Calculated properties

rhombohedral InScY$_{2}$N$_{4}$ (R3m) by PBEsol → direction-averaged hole mass m$_{h}$ (harmonic mean) 0.422 m0
orthorhombic Ti$_{2}$PbSrO$_{6}$ (Pmm2) by mBJ (remark: doubtful) → direction-averaged hole mass m$_{h}$ (harmonic mean) 1.579 m0
tetragonal Ti$_{2}$YKO$_{6}$ (P4/mmm), at 3 GPa by PBE (remark: doubtful) → direction-averaged hole mass m$_{h}$ (harmonic mean) 1.172 m0
tetragonal PbFBr (P4/nmm), on the lattice of PbFCl by PBE → direction-averaged hole mass m$_{h}$ (harmonic mean) 0.998 m0